DFT results

| Compound | System | Method | Remark | Result |
|---|---|---|---|---|
| w-AlN with 6.25% O on the anion sublattice and 2.08% compensating vacancies on the cation sublattice | (0001) film at -1% biaxial strain, Al47N45O3 cell, lowest unconstrained path found for polarization reversal in 48 formula units | r2SCAN+rVV10 | - | V$_{TS}$ per cation 20.74 Å3; axial ratio c/a of the saddle-point configuration 1.651; theoretical E$_{gap}$ (at the transition state) 4.1 eV |
| polar Pca2₁ HfO$_{2}$ containing Lu on 6.25% of cation sites together with compensating O-site vacancies on 1.56% of O sites | ε$_{xx}$ = ε$_{yy}$ = -2% referred to the polar phase's (111) plane, this phase's own lowest-energy orientation, one SQS realization, Hf$_{30}$Lu$_{2}$O$_{63}$ | r2SCAN+rVV10 | - | volume per cation 32.65 Å3; (σ$_{xx}$ + σ$_{yy}$)/2 with z along the plane normal, tensile positive -8.2 GPa |
| polar Pca2₁ ZrO$_{2}$ with cation-site fractions of 6.25% Al and 3.12% W | zero stress, one Zr$_{29}$Al$_{2}$WO$_{64}$ SQS supercell, coherent switching, oxygen moving across the cation planes, Pbcm pathway | r2SCAN+rVV10 | - | V$_{TS}$ per cation 32.63 Å3; theoretical E$_{gap}$ (at the transition state) 2.9 eV |
| Ca/Sn co-doped rocksalt GaN with 16.7% Ca and 16.7% Sn on the cation sites | 0 GPa, Ga$_{32}$Ca$_{8}$Sn$_{8}$N$_{48}$ quasirandom supercell, single configuration | r2SCAN+rVV10 | - | volume per cation 22.81 Å3 |
| ZrO$_{2}$ + 6.25 at.% Mg + 12.5 at.% Nb (cation basis), orthorhombic Pbca, antipolar | 0 GPa, Zr$_{26}$Nb$_{4}$Mg$_{2}$O$_{64}$ quasirandom supercell, single configuration | r2SCAN+rVV10 | - | volume per cation 33.12 Å3 |
| polar Pca2₁ Hf$_{0.5}$Zr$_{0.5}$O$_{2}$ with cation-site fractions of 6.25% Mg and 12.5% Nb | zero stress, one Hf$_{13}$Zr$_{13}$Nb$_{4}$Mg$_{2}$O$_{64}$ SQS supercell, best unconstrained minimum-energy path found for switching 32 f.u. | r2SCAN+rVV10 | - | V$_{TS}$ per cation 33.50 Å3; theoretical E$_{gap}$ (at the transition state) 3.5 eV |
| polar Pca2₁ ZrO$_{2}$ containing Be on 3.12% of cation sites together with compensating O-site vacancies on 1.56% of O sites | (001) layer, +2% biaxial strain, one quasi-random Zr$_{31}$BeO$_{63}$ structure, lowest polarization-inversion path found with no constraint on the path, 32 formula units | r2SCAN+rVV10 | the saddle is unconfirmed | V$_{TS}$ per cation 35.02 Å3; theoretical E$_{gap}$ (at the transition state) 4.4 eV |
| scandium-doped Hf$_{0.75}$Zr$_{0.25}$O$_{2}$, antipolar orthorhombic phase (Pbca), 12.5% of cation sites doped, 3.12% of oxygen sites vacant as compensation | 0 GPa, Hf$_{21}$Zr$_{7}$Sc$_{4}$O$_{62}$ quasirandom supercell, single configuration | r2SCAN+rVV10 | - | volume per cation 33.10 Å3 |